{"compound": "monoclinic Ti3W9Al4", "space_group": "C2", "system": "(001)-plane biaxial strain: +1.6%", "method": "MACE-MPA-0 (machine-learned potential)", "strain energy per atom [meV atom⁻¹]": 11.63, "average in-plane normal stress (+ tensile, − compressive) [GPa]": 7.202}
{"compound": "trigonal Li6CdIn5", "space_group": "P3m1", "system": "(0001)-plane biaxial strain: -2.4%", "method": "MACE-MPA-0 (machine-learned potential)", "strain energy per atom [meV atom⁻¹]": 6.698, "average in-plane normal stress (+ tensile, − compressive) [GPa]": -2.384}
{"compound": "trigonal AgSbOTe", "space_group": "P3m1", "method": "r²SCAN", "remark": "doubtful: it includes the strain energy of another functional's geometry", "ΔHf [eV atom⁻¹]": -0.10}
{"compound": "monoclinic Cu2InAlO4", "space_group": "C2/m", "system": "+1% equibiaxial strain in (001), other strain components zero", "method": "r²SCAN", "strain energy per atom [meV atom⁻¹]": 3.068, "average in-plane normal stress (+ tensile, − compressive) [GPa]": 4.068}
{"compound": "orthorhombic LiSbS2", "space_group": "Pmmm", "method": "PBE+D3(BJ)+SOC", "N(E) within ~0.2 eV of EF [states/eV per atom]": 0.376, "average Fermi velocity [10⁵ m/s]": 5.081}
{"compound": "tetragonal YSc2GaN4", "space_group": "P4/mmm", "method": "LDA", "B0 [GPa]": 201}
{"compound": "CdZnS2", "space_group": "P-4m2", "method": "PET-OMAD-S (machine-learned potential)", "B0 [GPa]": 67}
{"compound": "monoclinic CdZnSSe", "space_group": "Cm", "system": "(010)-plane biaxial strain: +3%", "method": "PBE", "effective mass of electrons [m_e]": 0.09}
{"compound": "hexagonal WReS2Te2", "space_group": "P-6m2", "system": "at a pressure of 6 GPa", "method": "MS2", "N(E) within ~0.2 eV of EF [states/eV per atom]": 0.350}
{"compound": "cubic ZrVF6", "space_group": "Fm-3m", "method": "r²SCAN", "B0 [GPa]": 85}
{"compound": "tetragonal SnSi2CO8", "space_group": "P-4m2", "method": "LDA", "remark": "without LO-TO splitting", "highest optical phonon frequency at Γ [cm-1]": 1249}
{"compound": "GaS (gallium(II) sulfide)", "system": "two-dimensional (2D) nanosheet", "method": "PBE", "remark": "doubtful", "directional harmonic mean hole mass ⟨1/mh*⟩⁻¹ [m_e]": 2.793}
{"compound": "orthorhombic HfZrV2O8", "space_group": "C222", "system": "with the lattice vectors of HfZrSi2O8", "method": "PBEsol", "magnetization M [μB per atom]": 0.16}
{"compound": "hexagonal IrCoGe", "space_group": "P63/mmc", "method": "PBEsol", "N(E) within ~0.2 eV of EF [states/eV per atom]": 0.695}
{"compound": "zinc-blende SiGe", "space_group": "F-43m", "system": "+2.4% biaxial strain in the (110) plane", "method": "LDA", "strain energy per atom [meV atom⁻¹]": 14.19, "average in-plane normal stress (+ tensile, − compressive) [GPa]": 4.454}
{"compound": "orthorhombic Pb2HfTiO6", "space_group": "Pmm2", "method": "HSE06", "theoretical minimum direct energy gap [eV]": 3.695}
{"compound": "orthorhombic TiTaCo2Al8", "space_group": "Imm2", "method": "PET-OMat-S (machine-learned potential)", "lowest zone-center optical phonon frequency (negative if imaginary) [cm-1]": 63.59}
{"compound": "CrTi6C4Zr", "space_group": "P-6m2", "method": "PBE", "N(E) within ~0.4 eV of EF [states/eV per atom]": 0.604, "electron spin polarization in an energy window around EF [%]": 3.48, "maximum site-projected spin moment [Bohr magnetons]": 2.533}
{"compound": "monoclinic InGa3As3Sb", "space_group": "Cm", "system": "ε_[001] = +1.5%, uniaxial", "method": "mBJ", "theoretical minimum direct energy gap [eV]": 0.263}
{"compound": "Pb2SSe", "system": "two-dimensional (2D) nanosheet, uniaxially strained in-plane by +2%, normal to a shortest lattice vector", "method": "PBE", "remark": "without LO-TO splitting", "highest optical phonon frequency at Γ [cm-1]": 237}
{"compound": "rock-salt zirconium carbide", "method": "PBEsol", "N(E) within ~0.2 eV of EF [states/eV per atom]": 0.154, "average Fermi velocity [10⁵ m/s]": 5.583}
{"compound": "tetragonal HfTi2Fe", "space_group": "P4/mmm", "method": "PBE", "N(E) within ~0.2 eV of EF [states/eV per atom]": 1.034, "average Fermi velocity [10⁵ m/s]": 3.033}
{"compound": "Rb2AgMnF6", "space_group": "Fm-3m", "method": "RPBE", "N(E) within ~0.2 eV of EF [states/eV per atom]": 0.218, "electron spin polarization in an energy window around EF [%]": 100, "maximum site-projected spin moment [Bohr magnetons]": 3.715}
{"compound": "orthorhombic FeMn3", "space_group": "Pmmm", "method": "SCAN", "remark": "doubtful", "N(E) within ~0.2 eV of EF [states/eV per atom]": 1.393, "average Fermi velocity [10⁵ m/s]": 2.798}